* reaction RuO(dmpd)* → RuO* + dmpd* on Ru(10-11), dmpd: 2,4-dimethylpentadienyl: rev-vdW-DF2 (remark: this method missed its lab check) activation barrier relative to the adsorbed reactant 0.48 eV
* the reaction COOH* → CO2* + H* on Mo(110) precovered with 10.7 O per nm², 1.12 nm² cell: RPBE//rev-vdW-DF2 (remark: the layer has a lower arrangement that the search missed; the barrier may be far too high, as the path may not begin at the reactant's lowest pose; the layer rearranges into a higher form than its reference, and a lower one may exist) activation barrier relative to the adsorbed reactant 1.92 eV, TS energy shift, covered minus clean surface, gas-referenced 1.26 eV